Compound, Symmetry, Case, Functional, Result
Ga5P3Se3, Pm, -, DFT-LDA, computed maximum gap around the Fermi energy 0.454 eV; computed energy gap between occupied and unoccupied states 0.454 eV
BaMgAg, I4/mmm, -, r2SCAN meta-GGA, mean atomic volume 31.8 Å^3/atom
chalcopyrite MgP2Si, -, "rhenium incorporated on the magnesium sublattice (ReMg), 6.25% Re substitution", r2SCAN meta-GGA, a 5.675 Å; lattice constant c 10.30 Å; mean dopant-site bond length (CN = 4) 2.325 Å; relative variation of the volume per atom -0.609 %
tantalum molybdenum telluride TaMoTe4, Pmn2_1, "isolated sheet, N = 2 layers", DFT-LDA, DOS near E_F (about ±0.2 eV) 0.452 states/eV per atom